Simulation summary

When CaLa2Zn2 (space group Cmcm) is calculated with r²SCAN, the La–Zn nearest-neighbor distance is 3.16 Å and the Ca–Zn nearest-neighbor distance is 3.19 Å.